DFT results

MgSnF6 (magnesium hexafluorostannate) (Fm-3m, #225) / DFT (r2SCAN) / formation enthalpy -3.2 eV atom⁻¹
scheelite zirconium germanate / DFT (r2SCAN) / formation enthalpy -2.8 eV atom⁻¹
Hg3MgTe4 (P-43m, #215) / r²SCAN+rVV10 / formation enthalpy -0.4 eV atom⁻¹
NiNb4Ge (P4/mcc, #124) / DFT (r2SCAN) / formation enthalpy -0.3 eV atom⁻¹
Li2O (lithium oxide) (Fm-3m, #225) / DFT (r2SCAN) / formation enthalpy -2.0 eV atom⁻¹; vs experimental value: formation enthalpy = -596.9 kJ/mol (298 K)
LuKCs2I6 (Fm-3m, #225) / r²SCAN+rVV10 / formation enthalpy -1.7 eV atom⁻¹
CLYC (CLYC) / r²SCAN+rVV10 / formation enthalpy -2.5 eV atom⁻¹
ZnRh2B2 (I4/mmm, #139) / DFT (r2SCAN) / formation enthalpy -0.4 eV atom⁻¹